orthorhombic rubidium cadmium oxide (Rb2CdO2) (space group #60), (001) slab, 9.4 Å thin film
functional: PBEsol
surface formation energy: 0.37 J m-2

tetragonal Mg-Ti-Zn compound MgTiZn6 (space group #123), neutral antisite Zn on the Mg sublattice, 32-atom supercell
functional: HSE06
N(E) within ~0.4 eV of E_F: 0.440 states/eV per atom

monoclinic Ba-Sr-Ca-Pt compound BaSrCa2Pt (space group #10)
functional: r2SCAN
lattice parameter a: 5.782 angstrom
lattice parameter b: 5.789 angstrom
unit cell dimension c: 6.030 angstrom

SrCa3Se4 (space group Imma)
functional: PET-OMat-S (machine-learned potential)
elastic-constant Debye temperature T_D: 304.7 K

orthorhombic CoAsS(010) slab (space group #31), 4.5 Å thin film
functional: r2SCAN
mean NN distance: 2.174 angstrom
slab thickness between the outermost nuclei: 4.058 angstrom
minimum nearest-neighbour distance: 2.126 angstrom

rhombohedral Pt-Cu-Al compound Pt2Cu2Al (space group #166), neutral Al vacancy, 35-atom supercell
functional: r2SCAN
N(E) within ~0.4 eV of E_F: 0.518 states/eV per atom

monoclinic titanium tin oxide (Ti3SnO8) (space group #3), F on the O site (site 2 of 4), 1 of 32 replaced
functional: r2SCAN
substitution energy E_sub: -0.23 eV

SnSi5N8 (space group Pm), B substituting for Si (site 5 of 5), 1 in 10
functional: PBEsol+SOC
total spin moment m_s of the cell: 0.901 μB
largest atomic spin magnetic moment: 0.350 μB
maximum absolute m_orb over all atomic sites: 0.000 μB

trigonal P2WO8 (space group #164), 2D sheet, 2-layer
functional: r2SCAN+rVV10
mean NN distance: 1.555 angstrom
z_max − z_min of the atomic positions: 12.12 angstrom
average interlayer distance d: 5.698 angstrom

monoclinic hafnium zirconium vanadium sulfide (Hf2ZrVS8) (space group #10), P on the S site (next to 2 Hf and 1 V), 1 of 16 replaced
functional: rVV10
N(E) within ~0.4 eV of E_F: 0.195 states/eV per atom
spin polarisation of the electronic states near the Fermi level: 61.60 %
total spin moment m_s of the cell: 1 μB
largest atomic spin magnetic moment: 0.962 μB

Nb4Co5Sb5 (space group I-4), neutral Sb-on-Co antisite (7-fold site), 28-atom cell
functional: r2SCAN+rVV10
remark: doubtful: the moment doesn't fit the electron count, so bands are partly filled on this k-mesh
total spin moment m_s of the cell: 1.109 μB
largest atomic spin magnetic moment: 0.267 μB

CuAuAg7 (space group P312)
functional: MACE-MPA-0 (machine-learned potential)
shear modulus (VRH average): 26.41 GPa
VRH-averaged elastic modulus E: 72.19 GPa
maximum zone-centre vibrational frequency of the computational cell: 142.2 cm⁻¹
Au2Ag7–Cu2Ag7 mixing energy (P-31m endmembers as reference): -5.689 meV/atom
Poisson's ratio (Voigt–Reuss–Hill average): 0.367
longitudinal sound speed in the polycrystalline material: 3.414 km s⁻¹

tetragonal calcium yttrium silicide (CaY3Si8) (space group #115)
functional: r2SCAN
N(E) within ~0.4 eV of E_F: 0.351 states/eV per atom

wurtzite-stannite Cu2CdSiS4, Sb on the Si site, 1 of 4 replaced
functional: r2SCAN
lattice parameter a: 7.662 angstrom
lattice parameter b: 6.529 angstrom
unit cell dimension c: 6.322 angstrom
mean distance between the dopant and its 4 nearest neighbours: 2.516 angstrom
ΔV_atom/V_atom: 3.410 %

tetragonal palladium germanide (Pd2Ge) (space group #139), neutral antisite Pd on the Ge sublattice, 24-atom supercell
functional: r2SCAN
N(E) within ~0.4 eV of E_F: 0.356 states/eV per atom

LaYO2 (space group R-3m)
functional: HSE06
calculated occupied-unoccupied gap: 0.000 eV

monoclinic tin chloride (SnCl2) (space group #12), neutral Cl vacancy (site 2 of 3), 27-atom supercell
functional: r2SCAN
calculated largest gap near E_F: 1.079 eV
calculated occupied-unoccupied gap: 0.719 eV
measured: undoped SnCl2 (Pnma): band gap = 3.9 eV

hexagonal Co-Ni compound CoNi5 (space group #187)
functional: PBEsol
elastic stiffness constant C13: 135.4 GPa
elastic stiffness constant C33: 418.3 GPa
elastic stiffness constant C44: 69.67 GPa
largest atomic spin magnetic moment: 1.723 μB
Poisson's ratio (Voigt–Reuss–Hill average): 0.318
longitudinal sound speed in the polycrystalline material: 6.204 km s⁻¹

cubic copper indium aluminum oxide (CuInAl4O8) (space group #216), neutral Cu vacancy, 56-atom supercell
functional: PBEsol
calculated largest gap near E_F: 0.589 eV
calculated occupied-unoccupied gap: 0.000 eV

V3Ni (space group Pm-3n), Pb substituting for Ni, 1 in 8
functional: LDA
remark: doubtful: it includes the strain energy of another functional's geometry
substitution energy E_sub: 2.44 eV

trigonal In3SbTe2(10-10) slab (space group #164), 3.7 Å thin film
functional: PBEsol
remark: doubtful
N(E) within ~0.2 eV of E_F: 0.525 states/eV per atom

tetragonal Ru-Ni-Al compound Ru4NiAl5 (space group #123)
functional: PBEsol
minimum optical phonon frequency ω_min at the Γ point (imaginary modes negative): 84.62 cm⁻¹

monoclinic BiSbS3 (space group #12), 2D sheet, 2-layer
functional: N12-SX
calculated lowest direct band-gap energy E_dir: 1.891 eV

tetragonal Li2EuGeS4(100) slab (space group #121), 6.5 Å thin film
functional: HSE06
net magnetization: 0.88 μB per atom

orthorhombic Cu2HgSiSe4 (space group #31), Fe on the Hg site, 1 of 4 replaced
functional: PBEsol
substitution energy E_sub: 0.62 eV

NiCu11Sn4 (space group Pmm2), neutral C interstitial, 32-atom cell, from the pure elements
functional: r2SCAN
remark: doubtful
formation energy E_f: 2.90 eV

tetragonal Ta-Nb-W compound Ta2NbW5(100) slab (space group #139), 9.0 Å thin film
functional: PET-MAD-S 1.6 (machine-learned potential)
surface formation energy: 3.13 J m-2

hexagonal Zr-Pd-Al compound Zr2PdAl3(10-10) slab (space group #194), 13.9 Å thin film
functional: PET-OMat-S (machine-learned potential)
surface formation energy: 1.52 J m-2

monoclinic Sn3Ge12Si (space group #6), neutral Ge vacancy (site 3 of 12), 32 atoms per supercell, pure elements as reference
functional: PBEsol
formation energy E_f: 1.37 eV

KTlI2 (space group R-3m), Pb substituting for Tl, 1 in 7
functional: SevenNet-l3i5 (machine-learned potential)
substitution energy E_sub: 0.50 eV

hexagonal indium aluminum oxide (In3AlO6) (space group #187)
functional: r2SCAN
ΔH_f: -2.11 eV per atom

hexagonal yttrium iron aluminum silicide (Y3FeAl3Si2) (space group #189)
functional: PBEsol
N(E) within ~0.4 eV of E_F: 0.522 states/eV per atom